Computed values

## Co3Si (space group Pmmn)
PET-OMat-S (machine-learned potential) results
formation energy: -0.28 eV per atom

## CaLa2PbO6 (space group R-3)
rSCAN results
remark: doubtful: it includes the strain energy of another functional's geometry
formation energy: -2.85 eV per atom